Crystal & Symmetry & System & Method & Result \\
\hline
MoW$_{2}$TaP$_{4}$ & Pmm2 & - & PBE & lattice parameter along the a axis 3.260 angstrom; lattice constant b 6.471 angstrom; unit cell dimension c 5.657 angstrom; mass density 10.69 g/cm3; ⟨d$_{NN}$⟩ 2.470 angstrom; minimum first-shell coordination distance d$_{min}$ of W 2.473 angstrom \\
CdPbSSe & R3m & pressure: 2 GPa & PBEsol & lattice parameter along the a axis 4.040 angstrom; unit cell dimension c 19.72 angstrom; mass density 7.697 g/cm3; ⟨d$_{NN}$⟩ 2.789 angstrom; minimum first-shell coordination distance d$_{min}$ of Se 2.809 angstrom; distance from Se to its farthest first-shell neighbor 2.983 angstrom \\
In$_{4}$GaAlN$_{6}$ & P3m1 & - & PBEsol & lattice parameter along the a axis 3.404 angstrom; unit cell dimension c 16.66 angstrom; mass density 6.357 g/cm3; ⟨d$_{NN}$⟩ 2.041 angstrom \\
CrNaK$_{6}$As$_{4}$ & Pmn2$_{1}$ & - & PBE & lattice parameter along the a axis 10.46 angstrom; lattice constant b 9.237 angstrom; unit cell dimension c 7.951 angstrom \\